Computed values

| Crystal | System | Functional | Remark | Quadrupole coupling C_Q of ¹⁷O [MHz] |
|---|---|---|---|---|
| amorphous In-Ga-O with In:Ga = 1:1 | O atom (bonded to 4 In; 3.72 Å from the defect) (the higher in coupling of 2 such) at interstitial H (charge -1; as a hydroxyl; nearest metals In at 2.7 Å, In at 2.7 Å, Ga at 2.9 Å, In at 3.0 Å and In at 3.0 Å) | HSE06 on r²SCAN geometries | such values missed their lab check; a learned potential made the glass; metals trap two of the electrons, and in HSE06 such forms are almost never as stable as charge +1 | -1.29 |